| formula | case | method | remark | result |
|---|---|---|---|---|
| amorphous InGaZnO4 (cooled at 270 K/ps) | O atom (neighbours Ga at 1.87 Å (which has 4 O), Ga at 2.09 Å (5 O), Zn at 2.15 Å (4 O), Zn at 2.29 Å (5 O), In at 2.32 Å (6 O)), defect-free, quenched sample 4, rearranged to a lower form, 1 eV broadening, energy scale calibrated to ZnO's measured peak | r2SCAN with a full core hole | not checked against measurements; a learned potential made the glass | oxygen K-edge photoabsorption cross section at peak 1 of 2 1.42 Mb; maximum cross-section σ$_{max}$ of O K-edge absorption peak 2 of 2 0.91 Mb |
| compacted amorphous SiO$_{2}$ | one He atom, at one cell's limiting aperture, a ring window of 8 Si and 8 O atoms, centered 1.96 Å from the closest atom of the undeformed glass, nearest contact He–O 2.23 Å | r2SCAN+rVV10 | not checked against measurements; the glass is a bond-switching model | permeation energy barrier ΔE$_{perm}$ (top of the easiest pathway through the glass, with the free gas as zero) 0.31 eV; activation energy for diffusion, from the most stable site to the top of the easiest path through the glass 0.36 eV; zero-point vibrational energy correction to the permeation barrier height 0.05 eV |
| monoclinic hafnium oxide | N$_{\mathrm{O}}$–N$_{\mathrm{O}}$ pair, charge +3, spin 1/2, on the O site with 3 Hf at a mean 2.08 Å and the O site with 3 Hf at a mean 2.08 Å, about C1 symmetry, nucleus: Hf with 6 O at 2.03 to 2.23 Å and 1 N at 2.46 Å, 2.46 Å from the atom with the most spin | PBEsol on HSE06 geometries | the isotropic part lacks core polarization | Hf-177 isotropic HFCC 22.1 MHz; ¹⁷⁷Hf anisotropic hyperfine parameter b (A∥ = a + 2b) 3.22 MHz |
| O at an interstitial site in amorphous Ga-Zn oxide (Ga:Zn = 5:1 at. ratio) | at a site where it rests at charge 0 as a peroxide ion, with O bonded to Ga at 1.82 Å, and O bonded to Zn at 1.92 Å, Ga at 1.92 Å, Fermi level at the conduction band minimum, against ½O2 | DD-PBE0 | a learned potential made the glass; not checked against measurements, and a related check on crystals missed; a single hole may be bound too weakly; one site in one model | ΔE$_{f}$ (charge -1) -0.70 eV |
| reaction Ru(dmbd)(CO)3* → Ru(CO)3* + dmbd* on Ru(0001) precovered with 1.3 dmbd per nm² | 1.59 nm² cell, dmbd: 2,3-dimethylbutadiene | optB88-vdW//rev-vdW-DF2 | the same calculation in rev-vdW-DF2 missed its lab check on clean surfaces' barriers; a ligand is bound by another atom than usual; a lower path may have been missed; only an estimate, as no saddle converged | forward barrier E$_{a}$,fwd, referenced to the adsorbed reactant 1.08 eV |
| one-OH-one-H-per-dimer Si(100)-(2×1) with all OH on the same side of the row | etch step (*Si)2(*SiH)Si(OH) + HF(g) + H2O(g) → (*Si)2(*SiH)SiF + H2O(g) + H2O(g) (HF replacing OH, with H2O as the proton's relay), surface unit cell of 1.18 nm² | transition-state theory on HSE06-D3(BJ)//r2SCAN+rVV10 | r2SCAN+rVV10 missed its lab check on barriers; a higher saddle may lie on the way; the products lie above the transition state | log10 of the first-order rate constant in s⁻¹ for reaction of the adsorbed reactant at 25 °C -2.3; log10 of the first-order rate constant in s⁻¹ for reaction of the adsorbed reactant at 250 °C 3.6; log10 of the first-order rate constant in s⁻¹ for reaction of the adsorbed reactant at 600 °C 6.6 |
| wurtzite Al$_{0.67}$Sc$_{0.33}$N(0001) film sandwiched between two Al(111) electrodes under short-circuit boundary conditions | 8 cation planes thick, ordered alloy with zigzag chains of the rarer cation, fcc Al strained to fit the film, abrupt single-domain model, with 1 N removed and 1 O added for each outermost cation at its top interface, polarized away from the top interface | PBEsol with a finer k-mesh on r2SCAN+rVV10 geometries | not checked against measurements; an electrode reconstructed in the reference capacitor; includes any change in the interface's reconstruction | energy change from the stoichiometric interface (relative to N2 and O2 at 0 K, uncorrected) -2.27 eV per N replaced |
| asymmetric Σ75 boundary between bcc Mo grains with (3 -4 0) and (2 -11 10) boundary planes, misorientation 52.2°, with an interstitial S atom | site ranked 2 of 93 by stability with a machine-learned interatomic potential (1 = most stable), 0.67 solute atoms/nm² | DFT (r2SCAN) | not checked against measurements | impurity segregation energy from the most stable site in the molybdenum bulk (negative if the impurity is bound) -3.02 eV |